Computed values

Task: estimate the r2SCAN+U result for K2MnCl4 (potassium manganese chloride) (I212121).
Answer: density 1.80 g/cm³ and energy above competing phases 126 meV/atom

Q: What does r2SCAN+U give for MnCrF6 (manganese chromium fluoride) (P2/m)?
A: The volume is 13.4 Å³ per atom.

Q: What does r2SCAN give for ordered K1.5Na0.5O (P42/mcm)?
A: The formation energy is -1.16 eV per atom.

Q: What does r2SCAN give for KAgO2 (Cmcm)?
A: The volume is 18.8 Å³ per atom.